Task: estimate the HISS result for the (010) surface of Co4Pt3Ni [Immm] (5.6 Å film) (remark: doubtful: the cells may be in different spin or electronic states, so their differences needn't come from the stated change).
Answer: workfunction 4.69 eV

Task: estimate the PBEsol result for the (10-10) surface of Y3RhIn2Al3 [P-62m] (12.3 Å film).
Answer: workfunction 3.53 eV

Q: What does PBEsol give for the (110) surface of MnN [I4/m] (15.8 Å film)?
A: The workfunction is 5.38 eV.

Task: estimate the r²SCAN result for a neutral Te-on-Ga antisite defect (site 5 of 5) in a sheet of InGa5Te3Se3 (simulation box of 36 atoms) (remark: doubtful).
Answer: workfunction 4.65 eV

Q: What does r²SCAN+D3(BJ)-ATM give for the (11-20) surface of Y2CuAl3 [P3m1] (4.4 Å film)?
A: The workfunction is 3.51 eV.

Task: estimate the r²SCAN result for ZrIrCu (100) [#63] (8.4 Å thick film).
Answer: workfunction 4.37 eV

Task: estimate the HSE06 result for the (100) surface of Ag2CuInSe4 [I-42m] (14.2 Å film) (remark: doubtful: this k-mesh is coarse for a metal).
Answer: workfunction 5.72 eV

Q: What does HSE06+D3(BJ) give for a 2D form of TiSn2TaS8 [#10] (2-layer slab) (remark: doubtful)?
A: The workfunction is 5.72 eV.

Q: What does HSE06 give for Fe2Ir3Zn (110) [#123] (3.8 Å thick film) (remark: doubtful)?
A: The workfunction is 4.93 eV.

Q: What does PBEsol give for the (100) surface of LuPtAl [Pnma] (10.0 Å film)?
A: The workfunction is 3.05 eV.

Task: estimate the BEEF-vdW result for a (100)-oriented film of Pt2Pd2Sn (~9 Å slab cut parallel to {100} of the tetragonal parent structure, with Cu occupying the outermost Pd sites).
Answer: workfunction 4.95 eV

Q: What does PBEsol give for Ag5Se2S (100) [#44] (4.4 Å thick film) (remark: doubtful: the cells may differ in a second way, such as a distortion that only some of them made, so their differences needn't come from the stated change)?
A: The workfunction is 5.32 eV.

Q: What does HSE12s give for Pt2SnBi (11-20) [#187] (6.4 Å thick film)?
A: The workfunction is 4.49 eV.

Task: estimate the LDA result for a neutral Pb-on-In antisite in a sheet of In2PbF4 (28-atom cell) (remark: doubtful).
Answer: workfunction 3.02 eV

Task: estimate the mBEEF result for La2RuPd (110) [#225] (10.1 Å thick film).
Answer: workfunction 2.86 eV

Q: What does r²SCAN+SOC give for the (101) surface of Ba5Mg4Ga [P4/mmm] (8.1 Å film)?
A: The workfunction is 2.67 eV.

Task: estimate the HSE06 result for a (110)-oriented film of HfAu2Zn (thickness of about 9 Å, with substitution of the outermost Hf by Mn).
Answer: workfunction 4.40 eV

Q: What does r²SCAN give for HfZrSn (100) [#62] (11.7 Å thick film)?
A: The workfunction is 3.66 eV.

Task: estimate the PBEsol result for PtAu3 (110) [#123] (4.1 Å thick film).
Answer: workfunction 5.61 eV

Q: What does HSE06 give for Au3Cu2 (110) [#139] (8.0 Å thick film)?
A: The workfunction is 4.82 eV.

Q: What does r²SCAN give for Sc5Co2In4 (100) [#55] (11.2 Å thick film)?
A: The workfunction is 3.60 eV.

Task: estimate the PBEsol+SOC result for the (10-11) surface of Co7Pt6 [R-3m] (4.0 Å film).
Answer: workfunction 5.12 eV

Task: estimate the r²SCAN result for the (100) surface of Sr2Pd4P3 [I-4m2] (6.3 Å film).
Answer: workfunction 3.88 eV

Q: What does HISS give for a (11-20) film of YCuP (about 8 Å thick (on the ordered crystal's own axes), with Ag for the outermost Cu)?
A: The workfunction is 4.32 eV.